DFT results

When Pb₃MgSnTe₅ (R3m) is calculated with rev-vdW-DF2, the E_form is -0.50 eV per atom.
We ran DFT-r2SCAN on Ag₂GaInO₄ (P-3m1) and found that its E_form is -1.31 eV per atom.
When Ba₂MgTe₂F₂ (P-4m2) is calculated with LAK (remark: doubtful: it includes the strain energy of another functional's geometry), the E_form is -2.68 eV per atom.
When Ba₄AsP₁₁ (P1) is calculated with DFT-r2SCAN, the E_form is -0.82 eV per atom.
When Mg₃Pd₆Ag₂Au (C2/m) is calculated with SG4, the E_form is -0.45 eV per atom.
When YSc₂In₃Se₆ (C2/m) is calculated with r2SCAN+SOC, the E_form is -1.41 eV per atom.
We ran DFT-HSE06 on RhPS (P2₁3) and found that its E_form is -0.97 eV per atom.
When MgPtIn (I4mm) is calculated with DFT (LDA) (remark: doubtful: it includes the strain energy of another functional's geometry), the E_form is -0.55 eV per atom.
When LiGeTaO₅ (C2/c) is calculated with MACE-MPA-0 (machine-learned potential), the E_form is -2.46 eV per atom.
When CaCr2As2 (P-3m1) is calculated with MS-B86bl (remark: not the ground state), the E_form is -0.48 eV per atom.
When ThSe₂Cl₂ (C2/m) is calculated with r2SCAN+D3(BJ), the E_form is -1.90 eV per atom.
We ran DFT-r2SCAN on Ba₂AsCl (P4/mmm) and found that its E_form is -1.94 eV per atom.
When Al5N2PAs2 (R3m) is calculated with N12, the E_form is -0.34 eV per atom.
We ran DFT-HSE06 on ReFeNi (P3m1) (remark: not the ground state; doubtful) and found that its E_form is 0.16 eV per atom.
When Sr₃PBr₃ (Pm-3m) is calculated with DFT-PBEsol, the E_form is -1.92 eV per atom.
When CdAl₄As₄Se (R3m) is calculated with r2SCAN+D3(BJ) (remark: doubtful: it includes the strain energy of another functional's geometry), the E_form is -0.62 eV per atom.